DFT results

Q: What does r²SCAN+D3(BJ) give for ZrSSe (space group P3m1) (biaxial ε∥ = +2%, (0001) plane)?
A: The volume is 24.8 Å³/atom.